Within EAM (force field), Fe4Ni3Pt2 (Imm2) is found to have a lowest optical-branch frequency at the BZ center (negative for an imaginary mode) of 92.31 1/cm.